We ran DFT-HSE06 on a (010) slab of Cr2HfN5Zr2 in #12 (t_film = 8.9 Å) and found that its net magnetic moment is 0.58 μB/atom. We ran DFT-HSE06 on SmVO4 in I41/a and found that its net magnetic moment is 0.83 μB/atom.